Computed values

| crystal | space group | system | method | result |
|---|---|---|---|---|
| Zr₃CoPtNiAl₃ | P3 | neutral O interstitial, relative to the pure elements, supercell of 27 atoms | r²SCAN+rVV10 | defect formation energy -2.31 eV |
| WReS₄ | P1̄ | 2D sheet, 1L nanosheet | TM | ionization energy 5.73 eV |